- V₃(PO₄)₄ (P2₁/c, #14): r2SCAN+U effective density of valence states at 300 K 5e+20 per cm³, distance to the next valence band of its spin 0.00 eV, distance to the valence top of the other spin 1.18 eV